Relaxed structures from a DFT study of Ti(CH3)Cl3 adsorbed on Al-terminated γ-TiAl(110) precovered with 17.5 Al per nm²

They can include metastable forms and reference structures, such as a clean host or a free molecule. Learned potentials proposed many of the starting structures, and made any amorphous part.

A slab (Al72CCl3H3Ti37), relaxed in rev-vdW-DF2 with the first 48 atoms held:
116
Lattice="12.1905 0 0 -4.0635 11.2331 0 0 0 30" pbc="T T F"
Al 0 1.404 6
Al 4.064 1.404 6
Al 8.127 1.404 6
Al 0 4.212 6
Al 4.064 4.212 6
Al 8.127 4.212 6
Al 0 7.021 6
Al 4.064 7.021 6
Al 8.127 7.021 6
Al 0 9.829 6
Al 4.064 9.829 6
Al 8.127 9.829 6
Ti 2.032 0 7.404
Ti 6.095 0 7.404
Ti 10.159 0 7.404
Ti 2.032 2.808 7.404
Ti 6.095 2.808 7.404
Ti 10.159 2.808 7.404
Ti -2.032 5.617 7.404
Ti 2.032 5.617 7.404
Ti 6.095 5.617 7.404
Ti -2.032 8.425 7.404
Ti 2.032 8.425 7.404
Ti 6.095 8.425 7.404
Al 0 1.404 8.808
Al 4.064 1.404 8.808
Al 8.127 1.404 8.808
Al 0 4.212 8.808
Al 4.064 4.212 8.808
Al 8.127 4.212 8.808
Al 0 7.021 8.808
Al 4.064 7.021 8.808
Al 8.127 7.021 8.808
Al 0 9.829 8.808
Al 4.064 9.829 8.808
Al 8.127 9.829 8.808
Ti 2.032 0 10.212
Ti 6.095 0 10.212
Ti 10.159 0 10.212
Ti 2.032 2.808 10.212
Ti 6.095 2.808 10.212
Ti 10.159 2.808 10.212
Ti -2.032 5.617 10.212
Ti 2.032 5.617 10.212
Ti 6.095 5.617 10.212
Ti -2.032 8.425 10.212
Ti 2.032 8.425 10.212
Ti 6.095 8.425 10.212
Al 0 1.404 11.622
Al 4.064 1.404 11.62
Al 8.127 1.405 11.622
Al -0.001 4.212 11.622
Al 4.065 4.212 11.619
Al 8.128 4.212 11.622
Al -0.001 7.02 11.621
Al 4.065 7.021 11.62
Al 8.128 7.021 11.622
Al 0 9.828 11.621
Al 4.064 9.829 11.62
Al 8.128 9.828 11.622
Ti 2.033 0 13.01
Ti 6.095 -0.001 13.01
Ti 10.159 -0.001 13.01
Ti 2.033 2.808 13.009
Ti 6.095 2.808 13.012
Ti 10.158 2.808 13.017
Ti 2.036 5.616 13.004
Ti 6.095 5.616 13.01
Ti 10.158 5.616 13.018
Ti -2.032 8.424 13.017
Ti 2.033 8.424 13.009
Ti 6.096 8.424 13.012
Al 0 1.403 14.416
Al 4.065 1.404 14.416
Al 8.127 1.403 14.418
Al 0.002 4.213 14.413
Al 4.065 4.212 14.413
Al 8.126 4.213 14.415
Al 0.002 7.019 14.413
Al 4.064 7.02 14.413
Al 8.127 7.02 14.415
Al 0.001 9.828 14.417
Al 4.064 9.828 14.416
Al 8.127 9.83 14.417
Al 2.042 5.617 15.847
Al 2.033 -0.001 15.856
Al 6.095 0.001 15.855
Al 2.037 2.808 15.855
Al 6.091 2.809 15.861
Al 10.159 2.807 15.867
Al -2.032 5.616 15.869
Al 6.088 5.616 15.859
Al -2.032 8.424 15.868
Al 2.038 8.426 15.855
Al 6.091 8.422 15.861
Al 6.095 11.231 15.855
Al 0.007 1.402 17.328
Al 4.063 1.403 17.331
Al 8.12 1.402 17.325
Al 0.011 4.212 17.315
Al 4.06 4.212 17.332
Al 8.123 4.213 17.332
Al 0.011 7.019 17.316
Al 4.06 7.02 17.332
Al 8.124 7.019 17.333
Al 0.008 9.829 17.328
Al 4.062 9.829 17.33
Al 8.121 9.83 17.327
Cl 10.102 3.803 20.165
Cl -2.083 7.407 20.165
H 0.923 5.601 20.31
Ti -1.499 5.604 21.309
C 0.547 5.6 21.347
H 0.897 4.697 21.873
H 0.899 6.502 21.875
Cl 10.034 5.606 23.402

A slab (Al72CCl3H3Ti37), relaxed in rev-vdW-DF2 with the first 48 atoms held:
116
Lattice="12.1905 0 0 -4.0635 11.2331 0 0 0 30" pbc="T T F"
Al 0 1.404 6
Al 4.064 1.404 6
Al 8.127 1.404 6
Al 0 4.212 6
Al 4.064 4.212 6
Al 8.127 4.212 6
Al 0 7.021 6
Al 4.064 7.021 6
Al 8.127 7.021 6
Al 0 9.829 6
Al 4.064 9.829 6
Al 8.127 9.829 6
Ti 2.032 0 7.404
Ti 6.095 0 7.404
Ti 10.159 0 7.404
Ti 2.032 2.808 7.404
Ti 6.095 2.808 7.404
Ti 10.159 2.808 7.404
Ti -2.032 5.617 7.404
Ti 2.032 5.617 7.404
Ti 6.095 5.617 7.404
Ti -2.032 8.425 7.404
Ti 2.032 8.425 7.404
Ti 6.095 8.425 7.404
Al 0 1.404 8.808
Al 4.064 1.404 8.808
Al 8.127 1.404 8.808
Al 0 4.212 8.808
Al 4.064 4.212 8.808
Al 8.127 4.212 8.808
Al 0 7.021 8.808
Al 4.064 7.021 8.808
Al 8.127 7.021 8.808
Al 0 9.829 8.808
Al 4.064 9.829 8.808
Al 8.127 9.829 8.808
Ti 2.032 0 10.212
Ti 6.095 0 10.212
Ti 10.159 0 10.212
Ti 2.032 2.808 10.212
Ti 6.095 2.808 10.212
Ti 10.159 2.808 10.212
Ti -2.032 5.617 10.212
Ti 2.032 5.617 10.212
Ti 6.095 5.617 10.212
Ti -2.032 8.425 10.212
Ti 2.032 8.425 10.212
Ti 6.095 8.425 10.212
Al 0 1.403 11.619
Al 4.064 1.403 11.62
Al 8.128 1.402 11.621
Al 0.001 4.215 11.62
Al 4.063 4.215 11.622
Al 8.129 4.214 11.62
Al 0.001 7.021 11.623
Al 4.063 7.021 11.624
Al 8.128 7.021 11.622
Al 0.001 9.828 11.622
Al 4.064 9.828 11.623
Al 8.128 9.829 11.62
Ti 6.096 -0.001 13.015
Ti 10.162 0 13.012
Ti 2.028 2.807 13.006
Ti 6.098 2.808 13.001
Ti 10.163 2.811 13.006
Ti -2.029 5.619 13.014
Ti 2.029 5.617 13.019
Ti 6.1 5.617 13.016
Ti -2.03 8.424 13.01
Ti 2.03 8.426 13.021
Ti 6.102 8.425 13.013
Ti -2.031 11.231 13.009
Al 0 1.404 14.414
Al 4.064 1.403 14.41
Al 8.131 1.407 14.411
Al 0.003 4.213 14.418
Al 4.064 4.208 14.412
Al 8.129 4.213 14.412
Al 0.002 7.021 14.425
Al 4.065 7.021 14.398
Al 8.129 7.022 14.419
Al -0.001 9.828 14.418
Al 4.065 9.829 14.407
Al 8.129 9.829 14.415
Al 2.03 2.801 15.847
Al 6.1 2.807 15.836
Al 10.164 2.813 15.849
Al 10.167 0.006 15.862
Al -2.031 5.617 15.862
Al 2.034 5.608 15.878
Al 6.102 5.618 15.87
Al -2.034 8.424 15.857
Al 2.031 8.422 15.879
Al 6.107 8.432 15.867
Al -2.034 11.228 15.856
Al 2.033 11.23 15.863
Al 0.002 1.407 17.329
Al 4.064 1.395 17.323
Al 8.139 1.422 17.304
Al 0 4.21 17.334
Al 4.072 4.184 17.293
Al 8.129 4.215 17.327
Al -0.015 7.02 17.338
Al 4.078 7.018 17.303
Al 8.134 7.024 17.335
Al -0.011 9.826 17.333
Al 4.059 9.844 17.309
Al 8.132 9.832 17.333
Cl 2.597 10.027 19.982
Cl 3.842 6.763 20.165
Ti 2.489 8.186 21.229
Cl 0.455 7.41 21.573
H 4.398 8.972 22.853
C 3.37 8.618 23.026
H 2.786 9.402 23.535
H 3.387 7.707 23.646

A slab (Al72CCl3H3Ti37), relaxed in rev-vdW-DF2 with the first 48 atoms held:
116
Lattice="12.1905 0 0 -4.0635 11.2331 0 0 0 30" pbc="T T F"
Al 0 1.404 6
Al 4.064 1.404 6
Al 8.127 1.404 6
Al 0 4.212 6
Al 4.064 4.212 6
Al 8.127 4.212 6
Al 0 7.021 6
Al 4.064 7.021 6
Al 8.127 7.021 6
Al 0 9.829 6
Al 4.064 9.829 6
Al 8.127 9.829 6
Ti 2.032 0 7.404
Ti 6.095 0 7.404
Ti 10.159 0 7.404
Ti 2.032 2.808 7.404
Ti 6.095 2.808 7.404
Ti 10.159 2.808 7.404
Ti -2.032 5.617 7.404
Ti 2.032 5.617 7.404
Ti 6.095 5.617 7.404
Ti -2.032 8.425 7.404
Ti 2.032 8.425 7.404
Ti 6.095 8.425 7.404
Al 0 1.404 8.808
Al 4.064 1.404 8.808
Al 8.127 1.404 8.808
Al 0 4.212 8.808
Al 4.064 4.212 8.808
Al 8.127 4.212 8.808
Al 0 7.021 8.808
Al 4.064 7.021 8.808
Al 8.127 7.021 8.808
Al 0 9.829 8.808
Al 4.064 9.829 8.808
Al 8.127 9.829 8.808
Ti 2.032 0 10.212
Ti 6.095 0 10.212
Ti 10.159 0 10.212
Ti 2.032 2.808 10.212
Ti 6.095 2.808 10.212
Ti 10.159 2.808 10.212
Ti -2.032 5.617 10.212
Ti 2.032 5.617 10.212
Ti 6.095 5.617 10.212
Ti -2.032 8.425 10.212
Ti 2.032 8.425 10.212
Ti 6.095 8.425 10.212
Al -0.001 1.404 11.622
Al 4.064 1.404 11.62
Al 8.127 1.404 11.622
Al -0.001 4.212 11.622
Al 4.064 4.213 11.62
Al 8.127 4.212 11.622
Al 0 7.02 11.621
Al 4.064 7.02 11.62
Al 8.127 7.02 11.622
Al 0.001 9.829 11.62
Al 4.064 9.829 11.621
Al 8.127 9.83 11.622
Ti 2.034 0 13.01
Ti 6.095 0 13.011
Ti 10.157 0 13.015
Ti 2.037 2.808 13.005
Ti 6.094 2.808 13.01
Ti 10.155 2.808 13.016
Ti 2.033 5.616 13.01
Ti 6.096 5.616 13.012
Ti 10.157 5.616 13.015
Ti -2.031 8.425 13.01
Ti 2.032 8.424 13.011
Ti 6.095 8.425 13.01
Al 0.001 1.405 14.409
Al 4.065 1.405 14.414
Al 8.125 1.405 14.415
Al 0.001 4.211 14.409
Al 4.064 4.212 14.414
Al 8.125 4.212 14.415
Al 0 7.02 14.417
Al 4.064 7.02 14.416
Al 8.127 7.022 14.417
Al 0.001 9.829 14.416
Al 4.063 9.828 14.418
Al 8.127 9.829 14.417
Al 2.042 2.809 15.849
Al 6.091 0.001 15.861
Al 10.157 -0.001 15.866
Al 6.089 2.808 15.86
Al 10.153 2.807 15.868
Al 2.039 5.619 15.856
Al 6.091 5.614 15.861
Al 10.157 5.616 15.866
Al -2.031 8.424 15.856
Al 2.032 8.427 15.855
Al 6.095 8.423 15.856
Al -2.025 11.232 15.856
Al 0.01 1.404 17.308
Al 4.061 1.405 17.336
Al 8.122 1.404 17.334
Al 0.009 4.212 17.308
Al 4.061 4.212 17.335
Al 8.122 4.212 17.335
Al 0.008 7.02 17.327
Al 4.062 7.021 17.331
Al 8.121 7.023 17.327
Al 0 9.828 17.332
Al 4.056 9.827 17.326
Al 8.135 9.829 17.328
Cl 10.148 0.977 20.18
Cl 10.184 4.607 20.174
Cl 1.165 2.761 20.86
Ti 11.149 2.784 20.981
C 10.72 2.79 22.982
H 9.627 2.8 23.116
H 11.149 1.885 23.441
H -1.026 3.689 23.439

A slab (Al72CCl3H3Ti37), relaxed in rev-vdW-DF2 with the first 48 atoms held:
116
Lattice="12.1905 0 0 -4.0635 11.2331 0 0 0 30" pbc="T T F"
Al 0 1.404 6
Al 4.064 1.404 6
Al 8.127 1.404 6
Al 0 4.212 6
Al 4.064 4.212 6
Al 8.127 4.212 6
Al 0 7.021 6
Al 4.064 7.021 6
Al 8.127 7.021 6
Al 0 9.829 6
Al 4.064 9.829 6
Al 8.127 9.829 6
Ti 2.032 0 7.404
Ti 6.095 0 7.404
Ti 10.159 0 7.404
Ti 2.032 2.808 7.404
Ti 6.095 2.808 7.404
Ti 10.159 2.808 7.404
Ti -2.032 5.617 7.404
Ti 2.032 5.617 7.404
Ti 6.095 5.617 7.404
Ti -2.032 8.425 7.404
Ti 2.032 8.425 7.404
Ti 6.095 8.425 7.404
Al 0 1.404 8.808
Al 4.064 1.404 8.808
Al 8.127 1.404 8.808
Al 0 4.212 8.808
Al 4.064 4.212 8.808
Al 8.127 4.212 8.808
Al 0 7.021 8.808
Al 4.064 7.021 8.808
Al 8.127 7.021 8.808
Al 0 9.829 8.808
Al 4.064 9.829 8.808
Al 8.127 9.829 8.808
Ti 2.032 0 10.212
Ti 6.095 0 10.212
Ti 10.159 0 10.212
Ti 2.032 2.808 10.212
Ti 6.095 2.808 10.212
Ti 10.159 2.808 10.212
Ti -2.032 5.617 10.212
Ti 2.032 5.617 10.212
Ti 6.095 5.617 10.212
Ti -2.032 8.425 10.212
Ti 2.032 8.425 10.212
Ti 6.095 8.425 10.212
Al 0.001 1.404 11.62
Al 4.064 1.404 11.622
Al 8.126 1.404 11.621
Al 0 4.212 11.62
Al 4.064 4.212 11.622
Al 8.127 4.212 11.621
Al 0 7.021 11.622
Al 4.063 7.021 11.622
Al 8.127 7.021 11.62
Al 0.001 9.829 11.622
Al 4.062 9.829 11.622
Al 8.128 9.829 11.62
Ti 2.031 0 13.01
Ti 6.094 0 13.018
Ti 10.162 0 13.004
Ti 2.032 2.808 13.012
Ti 6.095 2.808 13.017
Ti 10.159 2.808 13.009
Ti -2.032 5.616 13.01
Ti 2.032 5.616 13.01
Ti 6.096 5.617 13.01
Ti -2.032 8.425 13.012
Ti 2.031 8.425 13.017
Ti 6.096 8.425 13.009
Al 0 1.403 14.413
Al 4.063 1.403 14.415
Al 8.128 1.403 14.413
Al 0 4.212 14.416
Al 4.063 4.213 14.417
Al 8.127 4.212 14.417
Al -0.001 7.02 14.418
Al 4.063 7.02 14.416
Al 8.128 7.02 14.416
Al -0.001 9.829 14.415
Al 4.065 9.829 14.413
Al 8.128 9.829 14.413
Al 10.168 0 15.847
Al 2.024 -0.001 15.859
Al 6.094 -0.001 15.869
Al 2.027 2.806 15.861
Al 6.095 2.808 15.867
Al 10.164 2.81 15.855
Al -2.032 5.617 15.854
Al 2.031 5.615 15.855
Al 6.096 5.616 15.856
Al -2.037 8.425 15.861
Al 2.031 8.424 15.867
Al 6.1 8.424 15.855
Al -0.004 1.404 17.332
Al 4.059 1.403 17.332
Al 8.137 1.403 17.316
Al -0.002 4.213 17.33
Al 4.056 4.214 17.326
Al 8.134 4.213 17.328
Al -0.008 7.018 17.325
Al 4.07 7.019 17.328
Al 8.126 7.019 17.331
Al -0.005 9.829 17.331
Al 4.074 9.828 17.316
Al 8.123 9.829 17.332
Cl 6.027 1.791 20.164
Cl 1.955 9.419 20.163
H 4.965 11.218 20.31
Ti 2.543 11.22 21.309
C 4.589 11.215 21.347
H 9.006 0.881 21.878
H 4.938 10.309 21.87
Cl 1.883 11.22 23.402

A slab (Al72CCl3H3Ti37), relaxed in rev-vdW-DF2 with the first 48 atoms held:
116
Lattice="12.1905 0 0 -4.0635 11.2331 0 0 0 30" pbc="T T F"
Al 0 1.404 6
Al 4.064 1.404 6
Al 8.127 1.404 6
Al 0 4.212 6
Al 4.064 4.212 6
Al 8.127 4.212 6
Al 0 7.021 6
Al 4.064 7.021 6
Al 8.127 7.021 6
Al 0 9.829 6
Al 4.064 9.829 6
Al 8.127 9.829 6
Ti 2.032 0 7.404
Ti 6.095 0 7.404
Ti 10.159 0 7.404
Ti 2.032 2.808 7.404
Ti 6.095 2.808 7.404
Ti 10.159 2.808 7.404
Ti -2.032 5.617 7.404
Ti 2.032 5.617 7.404
Ti 6.095 5.617 7.404
Ti -2.032 8.425 7.404
Ti 2.032 8.425 7.404
Ti 6.095 8.425 7.404
Al 0 1.404 8.808
Al 4.064 1.404 8.808
Al 8.127 1.404 8.808
Al 0 4.212 8.808
Al 4.064 4.212 8.808
Al 8.127 4.212 8.808
Al 0 7.021 8.808
Al 4.064 7.021 8.808
Al 8.127 7.021 8.808
Al 0 9.829 8.808
Al 4.064 9.829 8.808
Al 8.127 9.829 8.808
Ti 2.032 0 10.212
Ti 6.095 0 10.212
Ti 10.159 0 10.212
Ti 2.032 2.808 10.212
Ti 6.095 2.808 10.212
Ti 10.159 2.808 10.212
Ti -2.032 5.617 10.212
Ti 2.032 5.617 10.212
Ti 6.095 5.617 10.212
Ti -2.032 8.425 10.212
Ti 2.032 8.425 10.212
Ti 6.095 8.425 10.212
Al 0.001 1.404 11.621
Al 4.063 1.404 11.621
Al 8.127 1.405 11.621
Al 0.001 4.213 11.62
Al 4.063 4.213 11.62
Al 8.127 4.212 11.621
Al 0 7.021 11.621
Al 4.063 7.021 11.621
Al 8.127 7.02 11.622
Al 0 9.829 11.621
Al 4.063 9.829 11.621
Al 8.127 9.829 11.621
Ti 2.032 0 13.013
Ti 6.094 -0.001 13.01
Ti 10.16 0 13.011
Ti 2.032 2.808 13.01
Ti 6.091 2.808 13.012
Ti 10.162 2.808 13.011
Ti -2.029 5.617 13.011
Ti 2.032 5.617 13.009
Ti 6.093 5.617 13.012
Ti -2.031 8.425 13.012
Ti 2.031 8.424 13.012
Ti 6.095 8.425 13.011
Al 0.001 1.405 14.418
Al 4.063 1.404 14.419
Al 8.127 1.404 14.415
Al 0.003 4.213 14.413
Al 4.061 4.213 14.413
Al 8.127 4.213 14.403
Al 0.001 7.02 14.418
Al 4.063 7.021 14.418
Al 8.128 7.021 14.418
Al 0 9.829 14.418
Al 4.063 9.829 14.416
Al 8.127 9.829 14.417
Al 2.032 0.002 15.861
Al 6.095 0 15.855
Al 10.16 0.001 15.855
Al 2.031 2.809 15.859
Al 6.088 2.809 15.861
Al 10.166 2.811 15.858
Al -2.026 5.619 15.86
Al 2.031 5.615 15.858
Al 6.091 5.617 15.862
Al -2.031 8.426 15.86
Al 2.032 8.422 15.859
Al 6.095 8.423 15.859
Al 0 1.405 17.334
Al 4.063 1.405 17.334
Al 8.128 1.408 17.305
Al 0.004 4.213 17.332
Al 4.059 4.212 17.332
Al 8.131 4.215 17.307
Al 0.001 7.019 17.334
Al 4.062 7.019 17.333
Al 8.129 7.019 17.327
Al 0.002 9.829 17.33
Al 4.063 9.83 17.328
Al 8.126 9.83 17.33
Cl 6.266 4.475 20.243
Cl 9.852 4.064 20.328
H 7.705 1.268 20.359
C 7.717 1.627 21.403
Ti 7.963 3.657 21.406
H 8.551 1.159 21.949
H 6.76 1.383 21.893
Cl 7.979 4.271 23.511
